Computed values

When tetragonal Nd4GeSe3 [I4/mmm, tetragonal] is calculated with r2SCAN+rVV10, the ρ_calc is 6.87 g/cm3, the energy relative to competing phases is -6 meV per atom and the total density of states (TDOS) at EF is 0.34 per eV per atom. We ran r2SCAN+rVV10 on rhombohedral Cs6OCl4(10-11) surface [R-3c, rhombohedral] and found that its specific surface energy is 0.27 J/m².